crystal  symmetry  functional  remark  E_form [eV/atom]
Ca2FeRu3Si2P2  Cm  r2SCAN  -  -0.82
Y3Pd2Al7  R-3m  HSE06  doubtful: it includes the strain energy of another functional's geometry  -0.82
Mg3Pt2Cd2  R-3m  optB88-vdW  doubtful: it includes the strain energy of another functional's geometry  -0.52
MoRu2Co  Pmm2  LDA  doubtful: it includes the strain energy of another functional's geometry  -0.02